When Zr5Ir3 (P63/mcm) (r2SCAN structure) is calculated with LAK + Boltzmann transport with a constant mean free path (remark: not checked against measurements), the transverse orbital magnetoresistance Δρ/ρ (averaged over three axes, with field times mean free path at 100 T nm) is 5.3 %, the transverse orbital magnetoresistance Δρ/ρ (averaged over three axes, with field times mean free path at 1000 T nm) is 97 %, the longitudinal orbital magnetoresistance Δρ/ρ (averaged over three axes, with field times mean free path at 100 T nm) is 2.7 % and the longitudinal orbital magnetoresistance Δρ/ρ (averaged over three axes, with field times mean free path at 1000 T nm) is 32 %.
We ran r²SCAN + Boltzmann transport with a constant mean free path on InTaS2 (#194) (at the r2SCAN equilibrium geometry) (remark: not checked against measurements; without dispersion, so weakly bound layers or chains may lie too far apart) and found that its transverse orbital magnetoresistance Δρ/ρ (averaged over three axes, with field times mean free path at 100 T nm) is 1.5 %, its transverse orbital magnetoresistance Δρ/ρ (averaged over three axes, with field times mean free path at 1000 T nm) is 31 %, its longitudinal orbital magnetoresistance Δρ/ρ (averaged over three axes, with field times mean free path at 100 T nm) is 0.41 % and its longitudinal orbital magnetoresistance Δρ/ρ (averaged over three axes, with field times mean free path at 1000 T nm) is 7.5 %.
We ran HSE06 + Boltzmann transport with a constant mean free path on Lu2Ni2In (#127) (at the r2SCAN equilibrium geometry) (remark: not checked against measurements) and found that its transverse orbital magnetoresistance Δρ/ρ (averaged over three axes, with field times mean free path at 100 T nm) is 3.1 %, its transverse orbital magnetoresistance Δρ/ρ (averaged over three axes, with field times mean free path at 1000 T nm) is 75 %, its longitudinal orbital magnetoresistance Δρ/ρ (averaged over three axes, with field times mean free path at 100 T nm) is 0.87 % and its longitudinal orbital magnetoresistance Δρ/ρ (averaged over three axes, with field times mean free path at 1000 T nm) is 11 %.
When MgAg2Cd (Fm-3m) (r2SCAN structure) is calculated with LAK + Boltzmann transport with a constant mean free path (remark: not checked against measurements), the transverse orbital magnetoresistance Δρ/ρ (averaged over three axes, with field times mean free path at 100 T nm) is 0.84 %, the transverse orbital magnetoresistance Δρ/ρ (averaged over three axes, with field times mean free path at 1000 T nm) is 23 %, the longitudinal orbital magnetoresistance Δρ/ρ (averaged over three axes, with field times mean free path at 100 T nm) is 0.31 % and the longitudinal orbital magnetoresistance Δρ/ρ (averaged over three axes, with field times mean free path at 1000 T nm) is 10 %.
When Rh7B3 (P63mc) (r2SCAN structure) is calculated with HSE06 + Boltzmann transport with a constant mean free path (remark: not checked against measurements), the transverse orbital magnetoresistance Δρ/ρ (averaged over three axes, with field times mean free path at 100 T nm) is 4.0 %, the transverse orbital magnetoresistance Δρ/ρ (averaged over three axes, with field times mean free path at 1000 T nm) is 62 %, the longitudinal orbital magnetoresistance Δρ/ρ (averaged over three axes, with field times mean free path at 100 T nm) is 1.1 % and the longitudinal orbital magnetoresistance Δρ/ρ (averaged over three axes, with field times mean free path at 1000 T nm) is 15 %.
We ran PBEsol + Boltzmann transport with a constant mean free path on CrB-type SrSi (#63) (structure optimized with r2SCAN, axes chosen so that b > a > c) (remark: not checked against measurements) and found that its transverse orbital magnetoresistance Δρ/ρ (averaged over three axes, with field times mean free path at 100 T nm) is 1.0 %, its transverse orbital magnetoresistance Δρ/ρ (averaged over three axes, with field times mean free path at 1000 T nm) is 50 %, its longitudinal orbital magnetoresistance Δρ/ρ (averaged over three axes, with field times mean free path at 100 T nm) is 0.35 % and its longitudinal orbital magnetoresistance Δρ/ρ (averaged over three axes, with field times mean free path at 1000 T nm) is 10 %.
We ran r²SCAN + Boltzmann transport with a constant mean free path on Sc3Ni4Si4 (#71) (r2SCAN-relaxed structure, a < b < c) (remark: not checked against measurements) and found that its transverse orbital magnetoresistance Δρ/ρ (averaged over three axes, with field times mean free path at 100 T nm) is 2.4 %, its transverse orbital magnetoresistance Δρ/ρ (averaged over three axes, with field times mean free path at 1000 T nm) is 54 %, its longitudinal orbital magnetoresistance Δρ/ρ (averaged over three axes, with field times mean free path at 100 T nm) is 1.3 % and its longitudinal orbital magnetoresistance Δρ/ρ (averaged over three axes, with field times mean free path at 1000 T nm) is 22 %.
When LiCaSn (#187) (at the r2SCAN equilibrium geometry) is calculated with LAK + Boltzmann transport with a constant mean free path (remark: not checked against measurements), the transverse orbital magnetoresistance Δρ/ρ (averaged over three axes, with field times mean free path at 100 T nm) is 1.2 %, the transverse orbital magnetoresistance Δρ/ρ (averaged over three axes, with field times mean free path at 1000 T nm) is 32 %, the longitudinal orbital magnetoresistance Δρ/ρ (averaged over three axes, with field times mean free path at 100 T nm) is 0.18 % and the longitudinal orbital magnetoresistance Δρ/ρ (averaged over three axes, with field times mean free path at 1000 T nm) is 1.9 %.